Computed values

With RPBE, we obtain for the nitrogen-tin pair (N_Ge–Sn_Ge) in α-Ge (experimental lattice parameters, charge state -1, Cs symmetry) (remark: the structure may be metastable in r2SCAN) an average distance between the defect N and its 2 neighbouring Ge atoms in a supercell of 64 lattice sites sampled at a single k-point of 1.927 Å.